{"compound": "single Si_N substitution 2.1 Å below the (100) surface of TiN", "method": "RPBE on rescaled rev-vdW-DF2 geometries", "remark": "the same calculation in rev-vdW-DF2 missed its lab check on pure metals", "E_f(Si_N) with μ_Si from bulk Si and μ_N = E(NH3, g) − 3/2 E(H2) [eV]": 4.99}
{"compound": "Co/Si-terminated CoSi2(110) with one Co atom 3.8 Å below the surface replaced by Mg", "method": "r²SCAN+rVV10 on rescaled rev-vdW-DF2 geometries", "remark": "the same calculation in rev-vdW-DF2 missed its lab check on pure metals", "Mg-on-Co substitutional formation energy E_form with chemical potentials from the elemental solids (Co ferromagnetic) [eV]": 3.24}
{"compound": "Ir substituting for one Al atom in the top layer of Al/Ru-terminated RuAl(110)", "method": "RPBE on rescaled rev-vdW-DF2 geometries", "remark": "the same calculation in rev-vdW-DF2 missed its lab check on pure metals", "Ir-for-Al substitution energy vs. solid iridium and aluminum [eV]": 1.72, "impurity segregation energy, E(this site) − E(same site type 4.2 Å deep) [eV]": -0.28}
{"compound": "Pd on Ta's site in amorphous Ru37Ta37N26", "system": "mean over sites", "method": "RPBE on r²SCAN geometries", "remark": "not checked against measurements; a learned potential made the glass; only 2 sites gave a value", "substitutional formation energy referenced to bulk Pd and bulk Ta [eV]": 1.86}